N at the Σ3 (111)[1-10] symmetric tilt grain boundary in bcc W, one solute atom per 0.70 nm² | DFT (r2SCAN) (remark: not checked against measurements) | segregation energy of the interstitial solute to the free surface, referenced to an interstitial site in bulk W, most favourable site on either fracture surface (negative favours segregation): -3.08 eV